When Au (P4132, #213) is calculated with r²SCAN, the theoretical E_gap is 0.00 eV. Measurements on Au (phase not stated) find a band gap of 0 eV (a metal, no gap).
We ran r2SCAN+U+rVV10 on CaCu6O8 (C2/m, #12) and found that its theoretical E_gap is 0.57 eV.
We ran r2SCAN+rVV10 on C4N5S3 (P21/c, #14) and found that its formation enthalpy is 0.28 eV atom⁻¹.
We ran r²SCAN on Ca9Fe2N8 (C2/m) and found that its net spin moment is 0.00 μB per atom.
We ran r²SCAN on the (110) surface of Sc2CuAl (Fm-3m) and found that its surface energy per unit area is 1.37 J/m².
When Pb3TiO6 (R3) is calculated with HSE, the theoretical E_gap is 2.91 eV.
We ran r²SCAN on NdSmAl2O6 (R32) and found that its formation enthalpy is -3.59 eV atom⁻¹.
We ran r2SCAN+rVV10 on Cs3Se4V (Pnma, #62) and found that its V/N is 37.0 A^3/atom.
When TaW (Cmmm) is calculated with r2SCAN+rVV10, the elongation of the equilibrium crystal habit is 1.02, the equilibrium morphology flatness is 1.02, the weighted surface energy γ̄ (Wulff shape) is 3.47 J/m², the nanoparticle formation energy (size 5 nm) is 0.395 eV atom⁻¹ and the sphericity of the Wulff shape is 0.95.
When BCHfTi (Cmcm, #63) is calculated with r²SCAN, the formation enthalpy is -0.98 eV atom⁻¹.
When RbBiO2 (C2/c) is calculated with HSE, the theoretical direct band gap is 3.17 eV, the bandgap calculated with spin–orbit coupling (SOC) is 3.11 eV, the volumetric mass density is 6.13 g/cm³ and the E_hull (compound itself excluded from the hull) is -27 meV per atom.
When Ba9Bi2Te6 (P21/c, #14) is calculated with r2SCAN+rVV10, the formation enthalpy is -1.81 eV atom⁻¹.
When CuAl2SiO6 (P1) is calculated with r2SCAN+U, the volumetric mass density is 4.67 g/cm³ and the E_hull (compound itself excluded from the hull) is 123 meV per atom.
When Ba23LiO30Sr6 (P1, #1) is calculated with PBE0, the volumetric mass density is 5.72 g/cm³ and the E_hull (compound itself excluded from the hull) is 48 meV per atom.
We ran r2SCAN+rVV10 on Cd7GdHg7LiSe8Te8 (P1, #1) (remark: the magnetic order is undecided) and found that its net spin moment is 0.22 μB per atom.
When β-Si2W is calculated with r²SCAN, the bulk modulus K is 238 GPa. Experimentally, Si2W (I4/mmm) has a bulk modulus of 222 GPa.